Simulation summary

r2SCAN meta-GGA predicts that Pt$_{2}$PdRh$_{4}$ (R$\bar{3}$m) has a mean Bader basin volume V$_{Bader}$ of Rh of 13.9 Å^3, a mean Bader basin volume V$_{Bader}$ of Pd of 14.3 Å^3 and a mean Bader basin volume V$_{Bader}$ of Pt of 15.3 Å^3.
r2SCAN meta-GGA predicts that SnAu$_{6}$Ag$_{2}$ (C2/m) has a mean Bader basin volume V$_{Bader}$ of Ag of 15.8 Å^3, a mean Bader basin volume V$_{Bader}$ of Au of 19.0 Å^3 and a mean Bader basin volume V$_{Bader}$ of Sn of 17.6 Å^3.
r²SCAN+U gives CaMnB2O5 (P21/c) a mean Bader basin volume V$_{Bader}$ of Ca of 12.1 Å^3, a mean Bader basin volume V$_{Bader}$ of Mn of 9.8 Å^3, a mean Bader basin volume V$_{Bader}$ of B of 1.5 Å^3 and a mean Bader basin volume V$_{Bader}$ of O of 14.6 Å^3.
r²SCAN+rVV10 predicts that mackinawite (FeS) has a mean Bader basin volume V$_{Bader}$ of Fe of 11.8 Å^3 and a mean Bader basin volume V$_{Bader}$ of S of 24.9 Å^3.